Compound & System & Theory & Remark & Result \\
\hline
O vacancy with 2 N in place of 2 O beside it near the interface of monoclinic HfO2(001) on amorphous SiO2 & within monoclinic HfO2, 0.7 Å away from interface no. 1 & hybrid DFT (HSE06) & one site in one model & net spin magnetic moment in charge state 0 0.00 μ_B \\
substitutional Hf on the Se site in freestanding 2H-MoSe2 monolayer & - & hybrid DFT (HSE06) & such sites, shapes and spins missed their lab check & total magnetic moment (spin only) in charge state +1 1 μ_B; nearest-neighbour Hf–Mo distance in charge state +1 2.65 Å; Bader partial charge on the Hf atom, cell charge +1 1.39 e; total magnetic moment (spin only) in charge state 0 0.0 μ_B; nearest-neighbour Hf–Mo distance in charge state 0 2.68 Å; Bader partial charge on the Hf atom, cell charge 0 1.34 e \\
one Br atom on free-standing monolayer h-BN with a four-atom hole (one N and its three neighbours) & at its deepest site & RPBE-D3(0) on r²SCAN+rVV10 geometries & bonds of the sheet break open & total m_spin 1 μ_B; m_opp,max within the PAW sphere 0.34 μ_B; largest local magnetic moment (magnitude, within the PAW sphere) 0.54 μ_B \\
N_O defect near the Al2O3-on-Al0.25Ga0.75N(0001) interface & Ga-face (0001) Al0.25Ga0.75N/a-Al2O3 interface 1, site 4.7 Å into the Al2O3, bonded to 3 Al & hybrid DFT (HSE06) & one site in one model & net spin magnetic moment in charge state +3 0.00 μ_B; shortest bond length of the N atom, to O, charge state +3 1.212 Å; Q(N) from IAO analysis, charge state +3 -0.11 e \\
N vacancy near the interface of pseudomorphic Al0.5Ga0.5N on GaN(0001) & 3.6 Å into GaN from interface 2, N-face GaN (000-1) / Al0.5Ga0.5N, 4-fold Ga coordination & hybrid DFT (HSE06) & one site in one model & net spin magnetic moment in charge state 0 1 μ_B; d_min(Ga–Ga) across the vacancy, q = 0 2.92 Å; highest Hirshfeld atomic spin density, on Ga, q = 0 0.16 μ_B \\
free-standing monolayer h-BN with a 21.8° tilt boundary of pentagons and heptagons, with B-B bonds & repeating cell of 96 sheet atoms & r²SCAN+rVV10 & - & total m_spin 0.00 μ_B; radius of the widest straight channel through the sheet (to the nuclei) 1.59 Å; out-of-plane buckling 2.22 Å \\
Ga-site vacancy with H added, near the interface of Si₃N₄ on the polar faces of Al₀.₂₅Ga₀.₇₅N & 3.2 Å from interface 1 on the Al₀.₂₅Ga₀.₇₅N side, metal-face Al₀.₂₅Ga₀.₇₅N(0001) in contact with Si₃N₄ & hybrid DFT (HSE06) & one site in one model; a broken-symmetry spin state & net spin magnetic moment in charge state +1 1 μ_B; shortest bond length of the H atom, to N, charge state +1 1.018 Å; Q(H) from IAO analysis, charge state +1 0.29 e; highest Hirshfeld atomic spin density, on N, q = +1 -0.75 μ_B \\
vacancy on the Ge site near the interface of HfO2/SiO2 on Si0.5Ge0.5(001) pseudomorphic to Si & site 1.7 Å inside Si0.5Ge0.5 from interface 1, where the upper (001) face of Si0.5Ge0.5 meets SiO2, with 4 Si nearest neighbours & hybrid DFT (HSE06) & one site in one model & net spin magnetic moment in charge state -2 0.00 μ_B; d_min(Si–Si) across the vacancy, q = -2 3.22 Å \\
missing nitrogen atom with 2 added hydrogen atoms near the interface of Si3N4 with the polar faces of GaN & Si3N4/GaN interface #2 (N-polar, (000-1)), 1.4 Å on the amorphous Si3N4 side & hybrid DFT (HSE06) & one site in one model; the passivant doesn't stay bonded at the defect & net spin magnetic moment in charge state +2 1 μ_B; highest Hirshfeld atomic spin density, on Si, q = +2 0.46 μ_B \\
one O atom on free-standing graphene with a trivacancy & at its landing site & HSE06-D3(BJ) on r²SCAN+rVV10 geometries & bonds of the sheet break open; an electronic state is unsure; the spin state depends on the k-mesh & total m_spin 0.00 μ_B; m_opp,max within the PAW sphere 0.14 μ_B; largest local magnetic moment (magnitude, within the PAW sphere) 0.58 μ_B \\
interstitial O at the interface between SiO2 and Si0.75Ge0.25(110) strained to the Si lattice & 3.3 Å from interface 1 in a-SiO2, bonded to 2 Si for q = 0 and to 2 Si for q = -2 & hybrid DFT (HSE06) & one site in one model; its rebonding leaves an atom further out short of a bond & net spin magnetic moment in charge state -2 0.00 μ_B; shortest bond length of the O atom, to Si, charge state -2 1.623 Å; Q(O) from IAO analysis, charge state -2 -0.91 e \\
O vacancy with added 2 H near the interface of HfO2/SiO2 on Si(001) (model 2) & d = 0.0 Å into Si, interface 1: upper Si(001)/SiO2 & hybrid DFT (HSE06) & one site in one model & net spin magnetic moment in charge state +2 0.00 μ_B \\
V_As near the HfO2/GaAs(110) interface & site 5.0 Å inside GaAs from interface 1, where the upper (110) face of GaAs meets HfO2, with 4 Ga nearest neighbours & hybrid DFT (HSE06) & one site in one model; the defect moves or rebonds away from this site & net spin magnetic moment in charge state -2 1 μ_B; d_min(Ga–Ga) across the vacancy, q = -2 2.46 Å; highest Hirshfeld atomic spin density, on Ga, q = -2 0.17 μ_B \\
interstitial O near SiO2 on polar GaN faces & 3.0 Å into the GaN from interface 1, the Ga face, (0001), of GaN against SiO2, bonded to 4 Ga at charge +2, bonded to 3 Ga + 1 N at charge 0 & hybrid DFT (HSE06) & one site in one model; the defect moves or rebonds away from this site & net spin magnetic moment in charge state +2 2 μ_B; shortest bond length of the O atom, to Ga, charge state +2 1.967 Å; Q(O) from IAO analysis, charge state +2 -0.70 e; highest Hirshfeld atomic spin density, on N, q = +2 0.77 μ_B \\
missing O atom near the interface of a HfO2 film on Ge(001) & lower Ge(001)/a-HfO2 interface (interface 2), 4.4 Å into the a-HfO2, site bonded to 3 Hf & hybrid DFT (HSE06) & one site in one model & net spin magnetic moment in charge state +2 0.00 μ_B; d_min(Hf–Hf) across the vacancy, q = +2 3.60 Å \\
F on N's site with added H near the interface of Al2O3 on GaN(0001) & distance from interface 1 4.7 Å, within GaN, (0001) Ga-face in contact with Al2O3 & hybrid DFT (HSE06) & one site in one model & net spin magnetic moment in charge state +1 0.00 μ_B \\